BEEF-vdW gives CuAl₃As₂Te₂ (space group P-4m2) (fixed CuGa₃As₂Te₂ cell) a lowest optical phonon at the zone centre (negative if imaginary) of 50.30 cm⁻¹.